Crystal; Space group; Functional; Result
CdCrO4; Cmcm; r2SCAN+rVV10; net magnetic moment μ 0.00 Bohr magnetons per atom
BeCoF6; R-3; r2SCAN; E_f -2.34 eV/atom
In6Pt2Te; I4/mmm, no. 139; PBE; calculated bandgap energy 0.00 eV
BeHfB; P-6m2, no. 187; anisotropic Eliashberg theory in PBEsol; anisotropic Eliashberg T_c 0.3 K
ThGeO4; I4_1/a, no. 88; r2SCAN; E_f -3.01 eV/atom
KNa4In2; C2/m; r2SCAN; "crystal density 2.75 g cm⁻³; energy above the convex hull of competing phases 58 meV per atom; atomisation energy per atom 1.52 eV/atom; electronic density of states at the Fermi level N(E_F) 0.31 per eV per atom"
Ti5HfBa6O18; Amm2, no. 38; HSE06; calculated E_g^SOC 3.90 eV
Cu4MgSc; F-43m, no. 216; r2SCAN, for the best-conducting or the mean polarisation; lowest plasmon resonance energy (max-conductivity or avg. polarization) 12.22 eV